formula  symmetry  case  method  density of states within about 0.4 eV of the Fermi energy [states/eV per atom]
CoAl$_4$  I4/mmm  silicon atom occupying an aluminum lattice site (Si$_{\mathrm{Al}}$) (12-fold site), 1 of 36 replaced  optB86b-vdW  0.451